Computed values

With LDA, we obtain for gallium mononitride [P6_3/mmc] (relaxed from P63/mmc) an energy relative to wurtzite of 250.1 meV per atom.
With LDA, we obtain for AlN [P-6m2] an energy relative to wurtzite of 787.5 meV per atom.
With MACE-MPA-0 (machine-learned potential), we obtain for CdS [P-6m2] (remark: doubtful: it includes the strain energy of another functional's geometry) an energy relative to wurtzite of 282.1 meV per atom.